First-principles data

crystal & space group & system & experiment & theory & theoretical energy band gap [eV] \\
\hline
Ir4CuAl5 & P4/mmm & (110) surface, 8.4 Å film & - & HISS & 0.0 \\
MnNiSeS3 & Cm & - & - & HSE06 hybrid DFT & 0.0 \\
Pt2NiAg & R-3m & (11-20) surface, 6.8 Å film & - & HSE06 hybrid DFT & 0.0 \\
cerium disilicide (CeSi2) & #141 & (110)-oriented surface, 7.1 Å thick film & bulk CeSi2 (ThSi2 type, I41/amd): band gap 0 eV (a metal, no gap) & HSE06 hybrid DFT & 0.0 \\